- auricupride (Cu3Au), tungsten at the copper position, 1 out of 24: r²SCAN+SOC electronic density of states near the Fermi level (within about 0.4 eV) 0.384 states/eV per atom
- CuAuBa2 in Pmc2_1, zinc at the gold position, 1 out of 8: optPBE-vdW electronic density of states near the Fermi level (within about 0.4 eV) 0.687 states/eV per atom
- TaNi7As2 in I4/mmm, neutral Ta-on-Ni antisite (12-fold site), 50-atom cell: HISS electronic density of states near the Fermi level (within about 0.4 eV) 0.411 states/eV per atom
- Al2W3Ti3C4 in P3m1, neutral carbon-site vacancy (site 4 of 4), 48-site supercell: r²SCAN+SOC electronic density of states near the Fermi level (within about 0.4 eV) 0.480 states/eV per atom
- ordered Hf4.5Ti0.5N2 in P-1, dopant pair: middle: GGA-PBEsol electronic density of states near the Fermi level (within about 0.4 eV) 0.589 states/eV per atom, pair interaction energy (negative = attractive) -0.082 eV
- ordered HfSe1.4Te0.6 in P3m1, niobium at the hafnium position (site 5 of 5), 1 out of 15: BEEF-vdW electronic density of states near the Fermi level (within about 0.4 eV) 0.293 states/eV per atom
- Hf15SrC16 in Im-3m: MS1 electronic density of states near the Fermi level (within about 0.4 eV) 0.218 states/eV per atom
- Ta5AlSi2 in Fmmm, Sn substituting for Al, 1 in 4: r²SCAN electronic density of states near the Fermi level (within about 0.4 eV) 0.273 states/eV per atom
- Si8C7Ge in Amm2, neutral germanium-on-silicon antisite defect (site 1 of 4), 32-site supercell: GGA-PBEsol electronic density of states near the Fermi level (within about 0.4 eV) 0.039 states/eV per atom
- α-molybdenum diboride in P6/mmm: SCAN electronic density of states near the Fermi level (within about 0.4 eV) 0.468 states/eV per atom
- Al5Zn2Ta in C2/m, vanadium at the tantalum position, 1 out of 4: vdW-DF-cx electronic density of states near the Fermi level (within about 0.4 eV) 0.395 states/eV per atom
- In2Cu4TiMg in P4/mmm, neutral indium-on-copper antisite defect, 32-site supercell: HSE12s electronic density of states near the Fermi level (within about 0.4 eV) 0.274 states/eV per atom
- MnTiTe4 in P-3m1: LDA electronic density of states near the Fermi level (within about 0.4 eV) 0.680 states/eV per atom, spin polarization near EF -17.59 %, highest spin moment of any atom 2.792 μB
- hexagonal ZrO in P-62m, Pt substituting for Zr (3-fold site), 11.1% Pt: GGA-PBEsol electronic density of states near the Fermi level (within about 0.4 eV) 0.261 states/eV per atom
- ordered Ta0.625Nb0.375C in P4/mmm, neutral carbon-site vacancy (site 4 of 4), 32-site supercell: r²SCAN electronic density of states near the Fermi level (within about 0.4 eV) 0.347 states/eV per atom
- Zr3Ge2 in P4/mbm, Nb substituting for Zr (4-fold site), 1 in 18: optB88-vdW electronic density of states near the Fermi level (within about 0.4 eV) 0.703 states/eV per atom
- V4AuC2S in P-6m2, Ti substituting for V (site 2 of 2), 1 in 16: r²SCAN electronic density of states near the Fermi level (within about 0.4 eV) 0.608 states/eV per atom
- Ta3W2Mo2P7 in P3m1, neutral P vacancy (site 1 of 7), 42-atom cell: MS-PBEl electronic density of states near the Fermi level (within about 0.4 eV) 0.414 states/eV per atom
- Al2AuNb in P4/mmm: LDA electronic density of states near the Fermi level (within about 0.4 eV) 0.399 states/eV per atom
- ordered Ba0.25Ca0.75Al2 in P3m1, titanium at the calcium position (next to 12 Al, 3 Ba and 1 Ca), 1 out of 9: HSE electronic density of states near the Fermi level (within about 0.4 eV) 0.399 states/eV per atom, spin polarization near EF -2.27 %, total spin magnetic moment of the cell 2.104 μB, highest spin moment of any atom 1.729 μB
- CoFe7 in Pmmm: r²SCAN electronic density of states near the Fermi level (within about 0.4 eV) 0.600 states/eV per atom, spin polarization near EF -39.57 %, highest spin moment of any atom 2.742 μB
- NiMoSrP2 in I-4m2, neutral phosphorus-site vacancy, 25-site supercell: HSE electronic density of states near the Fermi level (within about 0.4 eV) 0.404 states/eV per atom
- CoNbB2 in Pnma, rhodium at the cobalt position, 1 out of 8: HSE electronic density of states near the Fermi level (within about 0.4 eV) 0.308 states/eV per atom
- Mg4Pd6BiSb in C2/m: LDA electronic density of states near the Fermi level (within about 0.4 eV) 0.333 states/eV per atom
- AlIn5 in Fmmm, neutral aluminum-on-indium antisite defect (10-fold site), 24-site supercell: LDA electronic density of states near the Fermi level (within about 0.4 eV) 0.459 states/eV per atom
- Co3Nb3GeSi2 in P-6, gallium at the silicon position (next to 3 Co and 6 Nb), dopant: Ga, 16.7%: GGA-PBEsol (remark: doubtful: the average over energy may be far from the value at the Fermi level itself, and can even change the other way) electronic density of states near the Fermi level (within about 0.4 eV) 0.837 states/eV per atom, spin polarization near EF -3.42 %
- Pd6InSb in P4/mmm, neutral In-on-Sb antisite, 32-atom cell: r²SCAN electronic density of states near the Fermi level (within about 0.4 eV) 0.550 states/eV per atom
- MoP2 in Cmc21, Li substituting for Mo, 1 in 12: HSE electronic density of states near the Fermi level (within about 0.4 eV) 0.116 states/eV per atom
- Hf6BGe2 in P31m, tantalum at the hafnium position (14-fold site), 1 out of 18: GGA-PBEsol electronic density of states near the Fermi level (within about 0.4 eV) 0.576 states/eV per atom
- RhY2Mg in P4/mmm, copper at the magnesium position, 1 out of 8: HSEsol electronic density of states near the Fermi level (within about 0.4 eV) 0.572 states/eV per atom
- MoHf10Ge5 in C2/m, two solute atoms near each other: OFR2 electronic density of states near the Fermi level (within about 0.4 eV) 0.629 states/eV per atom
- BiOsBaO6 in P312: HSE electronic density of states near the Fermi level (within about 0.4 eV) 0.193 states/eV per atom, spin polarization near EF 98.39 %, highest spin moment of any atom 0.709 μB